Simulation summary

Within r2SCAN, TiRh4Zn2Ge (P4/mmm) (+1% biaxial strain in the (001) plane) is found to have a DOS within ~0.2 eV of EF of 0.313 states/eV per atom, an elastic strain energy of 2.153 meV per atom and a direction-averaged in-plane stress σip (positive for tension) of 2.166 GPa.
SnCu3 (P63/mmc, hexagonal) was studied in SG4, where its DOS within ~0.2 eV of EF equals 0.259 states/eV per atom.
Within OFR2, RuGe2 (P4/mmm) is found to have a DOS within ~0.2 eV of EF of 0.242 states/eV per atom and a mean magnitude of the group velocity on the Fermi surface of 3.245 10⁵ m/s.
Zn3CuPt4 (I4/mmm, tetragonal) (under biaxial strain of -3% in the (110) plane) was studied in r2SCAN, where its DOS within ~0.2 eV of EF equals 0.255 states/eV per atom, its elastic strain energy equals 25.50 meV per atom and its direction-averaged in-plane stress σip (positive for tension) equals -9.597 GPa.
Within PBEsol, Fe5Co2Ni (I4/mmm) (+2% biaxial strain in the (001) plane, other dimensions held) is found to have a DOS within ~0.2 eV of EF of 0.874 states/eV per atom, a spin polarisation in the vicinity of the Fermi level of -63.34 %, a largest single-site spin moment (m_max) of 2.695 μ_B, an elastic strain energy of 11.73 meV per atom and a direction-averaged in-plane stress σip (positive for tension) of 8.531 GPa.
Within SCAN, ZnFeMn2C (P4/mmm, tetragonal) is found to have a DOS within ~0.2 eV of EF of 0.444 states/eV per atom, a spin polarisation in the vicinity of the Fermi level of -5.81 % and a largest single-site spin moment (m_max) of 3.317 μ_B.
Within LDA, Ni2Pd2CoFe5 (P4/mmm, tetragonal) is found to have a DOS within ~0.2 eV of EF of 0.976 states/eV per atom, a spin polarisation in the vicinity of the Fermi level of -51.58 % and a largest single-site spin moment (m_max) of 2.749 μ_B.
SnTi3 (Pm-3m, cubic) ([110]–[001] shear strain: +3.38%) was studied in HSE06, where its DOS within ~0.2 eV of EF equals 0.844 states/eV per atom, its elastic strain energy equals 6.762 meV per atom and its τ_shear equals 3.539 GPa.
Within r2SCAN, Hg2Mg2Sr (I4/mmm, tetragonal) (biaxially strained by +2.4% in the (100) plane, cell otherwise fixed) is found to have a DOS within ~0.2 eV of EF of 0.540 states/eV per atom, an elastic strain energy of 8.388 meV per atom and a direction-averaged in-plane stress σip (positive for tension) of 1.996 GPa.
HfSTe (Aem2, orthorhombic) ([001]–[010] shear strain: +2.25%) was studied in v2-sregTM, where its DOS within ~0.2 eV of EF equals 0.184 states/eV per atom.
Within LDA (VWN), Nb5Hf2 (I4/mmm, tetragonal) is found to have a DOS within ~0.2 eV of EF of 1.521 states/eV per atom.
Pd2GdSi2 (I4/mmm, tetragonal) ([001] axis strained uniaxially by -1.5%) was studied in PBEsol+SOC, where its DOS within ~0.2 eV of EF equals 0.524 states/eV per atom, its largest single-site spin moment (m_max) equals 6.759 μ_B and its maximum absolute site-resolved orbital moment m_orb equals 0.045 μ_B.
Within HISS, Cu5Pd (P-62m, hexagonal) is found to have a DOS within ~0.2 eV of EF of 0.233 states/eV per atom.
Cu2Ag2Co (I4/mmm, tetragonal) (under biaxial strain of +2% in the (001) plane) was studied in r2SCAN, where its DOS within ~0.2 eV of EF equals 0.393 states/eV per atom, its spin polarisation in the vicinity of the Fermi level equals -29.12 %, its largest single-site spin moment (m_max) equals 1.856 μ_B, its orbital part of the moment on the most strongly magnetic element equals 0.084 μ_B, its elastic strain energy equals 2.401 meV per atom and its direction-averaged in-plane stress σip (positive for tension) equals 1.274 GPa.
Within PBEsol, Al4Pt2W2Nb (C222, orthorhombic) (pressure: 8 GPa) (remark: doubtful: the average over energy may be far from the value at the Fermi level itself, and can even change the other way) is found to have a DOS within ~0.2 eV of EF of 0.693 states/eV per atom.
Within LDA, Ti3WCu2 (P4/mmm) is found to have a DOS within ~0.2 eV of EF of 1.193 states/eV per atom.
NaMg5 (P6/mmm) (on the lattice of SrMg5) was studied in LDA, where its DOS within ~0.2 eV of EF equals 0.455 states/eV per atom.
IrCs2F6 (Fm-3m, cubic) was studied in AM05, where its DOS within ~0.2 eV of EF equals 0.918 states/eV per atom, its spin polarisation in the vicinity of the Fermi level equals -97.84 % and its largest single-site spin moment (m_max) equals 0.697 μ_B.
PdU2C2 (I4/mmm, tetragonal) was studied in r2SCAN, where its DOS within ~0.2 eV of EF equals 0.974 states/eV per atom, its spin polarisation in the vicinity of the Fermi level equals 60.49 % and its largest single-site spin moment (m_max) equals 1.370 μ_B.
Within PBEsol, Ga3Co4Hf (I4/mmm, tetragonal) is found to have a DOS within ~0.2 eV of EF of 0.604 states/eV per atom.
Within r2SCAN+SOC, CaLaSe2 (P4/mmm) (-1.5% biaxial strain in the (001) plane) is found to have a DOS within ~0.2 eV of EF of 0.332 states/eV per atom, a mean magnitude of the group velocity on the Fermi surface of 7.258 10⁵ m/s, an elastic strain energy of 6.742 meV per atom and a direction-averaged in-plane stress σip (positive for tension) of -2.727 GPa.
Within r2SCAN, Hf5TaVC3 (P3m1) is found to have a DOS within ~0.2 eV of EF of 0.390 states/eV per atom, a spin polarisation in the vicinity of the Fermi level of 16.61 % and a largest single-site spin moment (m_max) of 2.080 μ_B.
Within PBEsol, Al3Ru3NbTi (Pmm2, orthorhombic) is found to have a DOS within ~0.2 eV of EF of 0.731 states/eV per atom.
Pb2Ru2Sr (I4/mmm, tetragonal) was studied in LDA, where its DOS within ~0.2 eV of EF equals 0.862 states/eV per atom.
Within r2SCAN, Sr2AuZn (P21/m) (on the lattice of Sr2RhZn) is found to have a DOS within ~0.2 eV of EF of 0.628 states/eV per atom.
B2Al2NP3 (P3m1) (+0.5% uniaxial strain along [11-20]) was studied in r2SCAN+D3(BJ), where its DOS within ~0.2 eV of EF equals 0.039 states/eV per atom.
PdHfSb (P-62m, hexagonal) was studied in HSEsol, where its DOS within ~0.2 eV of EF equals 0.647 states/eV per atom.
RuCaSi3 (Cmmm, orthorhombic) was studied in HSE06, where its DOS within ~0.2 eV of EF equals 0.359 states/eV per atom.
V2WSi6 (C222) (+2% uniaxial strain along [001]) was studied in LDA, where its DOS within ~0.2 eV of EF equals 0.520 states/eV per atom.
Within MGGAC, Re4Cr3 (I4/mmm, tetragonal) ([100]–[001] shear strain: +0.75%) is found to have a DOS within ~0.2 eV of EF of 0.910 states/eV per atom.
Within LDA, L12 InNi3 is found to have a DOS within ~0.2 eV of EF of 1.074 states/eV per atom, a mean magnitude of the group velocity on the Fermi surface of 2.286 10⁵ m/s, a spin polarisation in the vicinity of the Fermi level of -41.70 % and a largest single-site spin moment (m_max) of 0.209 μ_B.
TiPt2Al5 (I4/mmm) (-1.2% uniaxial strain along [100]) was studied in PBEsol, where its DOS within ~0.2 eV of EF equals 0.305 states/eV per atom, its elastic strain energy equals 1.187 meV per atom and its σ_uniaxial (tensile > 0) equals -2.178 GPa.